{"formula": "cubic Ba2TiNbO6", "sg": "#225", "case": "neutral Nb-site vacancy, periodic cell with 40 atoms", "xc": "r²SCAN+SOC", "density of electronic states g(E) within roughly 0.4 eV on either side of the Fermi level [states/eV per atom]": 0.214}
{"formula": "orthorhombic Sr2In3", "sg": "#43", "case": "neutral In-site vacancy (10-fold site), periodic cell with 30 atoms", "xc": "r²SCAN+SOC", "density of electronic states g(E) within roughly 0.4 eV on either side of the Fermi level [states/eV per atom]": 0.510}
{"formula": "cubic Mn3Al", "sg": "#221", "xc": "SOGGA", "density of electronic states g(E) within roughly 0.4 eV on either side of the Fermi level [states/eV per atom]": 1.366, "spin polarization around the Fermi energy [%]": 37.63, "largest single-site spin moment (m_max) [μ_B]": 1.513, "MAE per atom (> 0 for easy axis) [meV atom⁻¹]": 0.000, "Ku [MJ/m³]": 0.000, "μ_orb of the most magnetic element [μ_B]": 0.008}
{"formula": "Ti2NbB4", "sg": "Immm", "case": "neutral Nb vacancy, 35-atom cell", "xc": "N12", "density of electronic states g(E) within roughly 0.4 eV on either side of the Fermi level [states/eV per atom]": 0.440}
{"formula": "L12 FePd3", "sg": "#221", "case": "Zr replacing Fe, 1/8 substitution", "xc": "DFT-HSE06", "density of electronic states g(E) within roughly 0.4 eV on either side of the Fermi level [states/eV per atom]": 0.375, "spin polarization around the Fermi energy [%]": -27.16, "largest single-site spin moment (m_max) [μ_B]": 3.864}
{"formula": "tetragonal TaCuGe2", "sg": "#129", "xc": "SG4", "density of electronic states g(E) within roughly 0.4 eV on either side of the Fermi level [states/eV per atom]": 0.274}
{"formula": "W", "sg": "Im-3m", "xc": "DFT-r2SCAN", "remark": "doubtful", "density of electronic states g(E) within roughly 0.4 eV on either side of the Fermi level [states/eV per atom]": 0.516}
{"formula": "trigonal Pd2Si", "sg": "#157", "xc": "TM", "density of electronic states g(E) within roughly 0.4 eV on either side of the Fermi level [states/eV per atom]": 0.210}
{"formula": "orthorhombic Rh5Sn", "sg": "#65", "xc": "DFT (LDA)", "density of electronic states g(E) within roughly 0.4 eV on either side of the Fermi level [states/eV per atom]": 1.197}
{"formula": "L12 Pt3In", "sg": "#221", "case": "Rh replacing In, 1/8 substitution", "xc": "rMS-RPBEl", "density of electronic states g(E) within roughly 0.4 eV on either side of the Fermi level [states/eV per atom]": 0.842}
{"formula": "NiAs-type PdTe", "case": "Hf replacing Pd, 1/16 substitution", "xc": "MS-PBEl", "density of electronic states g(E) within roughly 0.4 eV on either side of the Fermi level [states/eV per atom]": 0.535}
{"formula": "monoclinic In3Ga3P2Sb4", "sg": "#8", "xc": "HISS", "density of electronic states g(E) within roughly 0.4 eV on either side of the Fermi level [states/eV per atom]": 0.031}
{"formula": "anti-ThCr2Si2-type La2BiO2", "case": "Re replacing Bi, 1/5 substitution", "xc": "DFT-HSE06", "density of electronic states g(E) within roughly 0.4 eV on either side of the Fermi level [states/eV per atom]": 0.028, "spin polarization around the Fermi energy [%]": 22.20, "M_tot per cell [μ_B]": 3, "largest single-site spin moment (m_max) [μ_B]": 2.775}
{"formula": "hexagonal NbMoCo4", "sg": "#187", "case": "Ir replacing Co (site 2 of 3), 1/24 substitution", "xc": "DFT-PBEsol", "remark": "doubtful: the cells may be in different spin or electronic states, so their differences needn't come from the stated change", "density of electronic states g(E) within roughly 0.4 eV on either side of the Fermi level [states/eV per atom]": 1.509}
{"formula": "orthorhombic YLu2Ni3In3", "sg": "#38", "xc": "optPBE-vdW", "density of electronic states g(E) within roughly 0.4 eV on either side of the Fermi level [states/eV per atom]": 0.675}
{"formula": "tetragonal BaIrNiAs2", "sg": "#119", "xc": "DFT-HSE06", "density of electronic states g(E) within roughly 0.4 eV on either side of the Fermi level [states/eV per atom]": 0.624}